r2SCAN+rVV10 gives the orthorhombic ZrSi(010)/cubic Mg$_{3}$P$_{2}$(100) interface a shortest distance across of 2.31 Å and an interface dipole of -0.04 eV.
r2SCAN+rVV10 gives P63/mmc Ti2InN(0001) on F-43m SiGe(110) a shortest distance across of 2.45 Å and an interface dipole of 0.10 eV.
r2SCAN+rVV10 gives the cubic Co$_{2}$MnSi(110)/orthorhombic KNbO$_{3}$(010) interface a shortest distance across of 1.89 Å and an interface dipole of 0.56 eV.
r2SCAN+rVV10 gives the tetragonal Ti$_{5}$Se$_{4}$(110)/InSe(0001) [P6$_{3}$/mmc] interface a shortest distance across of 2.97 Å and an interface dipole of -0.55 eV.
r2SCAN+rVV10 predicts that the cubic Mo(110)/monoclinic Ta$_{2}$O$_{5}$(110) interface has a shortest distance across of 2.21 Å and an interface dipole of 0.93 eV.
r2SCAN+rVV10 gives the cubic Na(110)/monoclinic V$_{2}$O$_{5}$(001) interface a shortest distance across of 2.28 Å and an interface dipole of -4.35 eV.
r2SCAN+rVV10 predicts that the cubic Pt(110)/cubic GaP(110) interface has a shortest distance across of 2.22 Å and an interface dipole of 0.80 eV.
r2SCAN+rVV10 gives the trigonal PtSe$_{2}$(0001)/monoclinic PbTi$_{3}$O$_{7}$(001) interface a shortest distance across of 2.79 Å and an interface dipole of -0.66 eV.
r2SCAN+rVV10 predicts that P-3m1 Sc2C(01-11) on I4/mmm Pr2O2Te(102) has a shortest distance across of 2.01 Å and an interface dipole of 1.08 eV.
r2SCAN+rVV10 gives the orthorhombic ZrSi$_{2}$(010)/HfO$_{2}$(010) [Pbca] interface a shortest distance across of 2.09 Å and an interface dipole of 0.40 eV.
r2SCAN+rVV10 predicts that the monoclinic ScAl$_{3}$N$_{4}$(010) [wurtzite (11-20)]/orthorhombic Si$_{2}$N$_{2}$O(100) interface has a shortest distance across of 1.71 Å.
r2SCAN+rVV10 predicts that the cubic TaIr$_{3}$(110)/rhombohedral La$_{2}$GeI$_{2}$(0001) interface has a shortest distance across of 2.65 Å and an interface dipole of 0.10 eV.
r2SCAN+rVV10 gives Fm-3m Cu(111) on Fm-3m Tl2PtCl6(111) a shortest distance across of 2.31 Å and an interface dipole of -0.79 eV.
r2SCAN+rVV10 gives the orthorhombic FeAl$_{6}$(100)/orthorhombic YF$_{3}$(010) interface a shortest distance across of 1.91 Å and an interface dipole of 1.10 eV.
r2SCAN+rVV10 gives the orthorhombic MoGe$_{2}$(001)/monoclinic Zn$_{3}$Mo$_{2}$O$_{9}$(001) interface a shortest distance across of 1.91 Å and an interface dipole of -0.12 eV.
r2SCAN+rVV10 gives the tetragonal BaHfN$_{2}$(001)/cubic ZnGa$_{2}$O$_{4}$(100) interface a shortest distance across of 1.89 Å and an interface dipole of -3.03 eV.
r2SCAN+rVV10 gives the cubic TbAs(100)/cubic ZnGa$_{2}$O$_{4}$(100) interface a shortest distance across of 2.15 Å and an interface dipole of -2.10 eV.
r2SCAN+rVV10 predicts that the hexagonal Zr$_{5}$Al$_{3}$C(10-10)/tetragonal HgCdTe$_{2}$(100) [zincblende (110)] interface has a shortest distance across of 2.61 Å and an interface dipole of 0.29 eV.
r2SCAN+rVV10 predicts that the cubic Nb$_{3}$Al$_{2}$C(110)/tetragonal AlInP$_{2}$(100) [zincblende (110)] interface has a shortest distance across of 2.39 Å and an interface dipole of -0.38 eV.
r2SCAN+rVV10 gives the hexagonal AlB$_{2}$(0001)/cubic InSb(110) interface a shortest distance across of 2.31 Å and an interface dipole of 1.81 eV.
r2SCAN+rVV10 gives the trigonal BaZnO$_{2}$(10-10)/hexagonal BaTiSi$_{3}$O$_{9}$(0001) interface a shortest distance across of 1.61 Å and an interface dipole of -1.03 eV.
r2SCAN+rVV10 predicts that the cubic ThTe(110)/cubic Pr$_{2}$O$_{3}$(110) interface has a shortest distance across of 2.17 Å and an interface dipole of 1.31 eV.
r2SCAN+rVV10 predicts that the cubic TiN(100)/cubic MnO(100) interface has a shortest distance across of 2.12 Å and an interface dipole of 0.28 eV.
r2SCAN+rVV10 predicts that the orthorhombic TiGe$_{2}$(111)/SnSe(111) [Cmcm] interface has a shortest distance across of 2.53 Å and an interface dipole of 0.24 eV.